First-principles data

Formula & Symmetry & System & Method & Remark & Result \\
\hline
Al2GaInB2Sb6 & C2 & - & HISS & - & electron band mass 0.14 m_e \\
CoCaLiH6 & - & (110) slab, thickness ≈ 9 Å, Cl substituted for the outermost H & GGA-PBEsol & - & out-of-plane distance between the outermost atoms 10.87 Å; nearest-neighbor distance between a substituted site and the rest of the film 2.313 Å \\
alpha-Sn & - & substitutional carbon atom (C(Sn)), 1 in every 32 substituted & vdW-DF-cx & - & DOS within ~0.4 eV of EF 0.122 states/eV per atom \\
Al2WNb3C2 & P3m1 & silicon at the carbon position (Si(C)) (next to 6 Nb), 1 in every 8 substituted & r²SCAN & - & substitutional energy 3.66 eV \\
SnZrSe4 & C2/m & two-dimensional (2D) nanosheet, layer number N = 1 & MACE-MPA-0 (machine-learned potential) & doubtful: it includes the strain energy of another functional's geometry & E_form -0.80 eV atom⁻¹ \\
Ge3Si7C2 & P3m1 & antimony at the germanium position (Sb(Ge)) (next to 1 Ge and 3 Si), 1 in every 12 substituted & BLYP & doubtful: it includes the strain energy of another functional's geometry & substitutional energy 1.08 eV \\
W13NbTa2 & Amm2 & - & LDA & - & DOS within ~0.4 eV of EF 0.424 states/eV per atom \\
Zn5MgSSe5 & Cm & lithium at the zinc position (Li(Zn)) (site 1 of 5), 1 in every 15 substituted & HSE & doubtful: a missing or small moment may come from starting with too little spin, or none & theoretical widest gap in the density of states around EF 2.593 eV; theoretical E_gap (HOMO-LUMO) 0.000 eV \\
MnUBa2S5O & I4mm & - & GGA-PBEsol & - & net spin moment 0.50 μB/atom \\
PtN2 & - & (001) slab, thickness ≈ 12 Å, P substituted for the outermost N & GGA-PBEsol & - & average nearest-neighbor distance 1.680 Å; out-of-plane distance between the outermost atoms 11.39 Å; nearest-neighbor distance between a substituted site and the rest of the film 1.676 Å \\
Ca2ZnGa6 & C2/m & (110) surface, 10.1 Å film & HISS & - & theoretical bandgap 0.00 eV \\
SnIr4Sr2Sb3 & P-4m2 & neutral antisite antimony on the iridium sublattice (Sb(Ir)) (site 3 of 3), cell size N_atoms = 30 & GGA-PBEsol & - & DOS within ~0.4 eV of EF 0.546 states/eV per atom \\
TiZr2GeO8 & I-4 & - & B1WC & - & theoretical widest gap in the density of states around EF 4.793 eV; theoretical E_gap (HOMO-LUMO) 4.793 eV \\
Rh2UGe2 & Cmme & - & r²SCAN & not the ground state & DOS within ~0.4 eV of EF 0.938 states/eV per atom; DOS spin polarization near EF 50.73 %; maximum site-projected spin moment 2.365 Bohr magnetons \\
CdPb2SSe2 & I4mm & - & PET-OMat-S (machine-learned potential) & - & lowest q = 0 optical phonon frequency ν_opt (minus sign if imaginary) -36.48 1/cm \\
MnSc2Mg(1 1 0) & P4/mmm & 4.5-Å-thick slab & HSE & - & DOS within ~0.2 eV of EF 0.596 states/eV per atom; DOS spin polarization near EF 30.80 %; maximum site-projected spin moment 3.692 Bohr magnetons \\
AgNa2PO4(1 0 0) & I-42m & 7.2-Å-thick slab & GGA-PBEsol & - & CBM depth below vacuum 3.55 eV \\
ReSTe & P-1 & - & rVV10 & - & lowest q = 0 optical phonon frequency ν_opt (minus sign if imaginary) 99.02 1/cm \\
wurtzite-derived Mg2SbN3(1 0 0) & - & 15.4-Å-thick slab & LDA & doubtful: it includes the strain energy of another functional's geometry & surface energy 1.59 J/m² \\
InPdTi(10-10) & P-62m & 11.0-Å-thick slab & HSE & doubtful & electron work function 4.26 eV \\
MgMoF6 & C2/m & - & rVV10 & - & maximum site-projected spin moment 1.253 Bohr magnetons \\
U2PN2(11-20) & P-3m1 & 5.6-Å-thick slab & GGA-PBEsol & - & surface energy 1.78 J/m² \\
CuPtSb & Cmce & (010) surface, 12.0 Å film & r2SCAN+D3(BJ) & doubtful: it includes the strain energy of another functional's geometry & surface energy 1.29 J/m² \\
GaTlK2F6 & R-3 & - & TPSSh & - & theoretical widest gap in the density of states around EF 5.702 eV; theoretical E_gap (HOMO-LUMO) 5.702 eV \\
GaIn2Mg6 & P-62m & - & r²SCAN & - & lattice parameter along the a axis 8.028 Å; lattice constant c 3.495 Å \\
NaIrPb2O6 & R3 & neutral Pb-on-Na antisite, 40-atom cell, from the pure elements & r²SCAN & - & defect formation enthalpy ΔHf 1.39 eV \\
Ti5HfN6 & P4/mmm & carbon at the nitrogen position (C(N)) (site 3 of 4), 1 in every 24 substituted & r²SCAN & - & DOS within ~0.4 eV of EF 0.390 states/eV per atom \\
HgLi2SiSe4(1 0 0) & I-42m & 11.4-Å-thick slab & HSE & - & theoretical bandgap 2.10 eV \\
Co8Ir4AlTaTi2 & Fmm2 & - & GGA-PBEsol & - & average bond length from Al to its 12 closest atoms 2.545 Å \\
NbNaK2Se4 & I-42m & - & PET-MAD-S 1.6 (machine-learned potential) & - & volume per atom 29.9 A^3/atom \\
AgRhSr4 & - & (010) slab, approximately 14 Å thick, indexed in the ordered unit cell, with Ca on the outermost Sr sites & GGA-PBEsol & - & average nearest-neighbor distance 3.044 Å; out-of-plane distance between the outermost atoms 11.60 Å; nearest-neighbor distance between a substituted site and the rest of the film 2.870 Å \\
Y5La3Ge3Se5 & Cm & - & PET-OMat-S (machine-learned potential) & - & polycrystalline transverse sound velocity 2.549 km/s; Debye temperature from elastic constants 281.9 K \\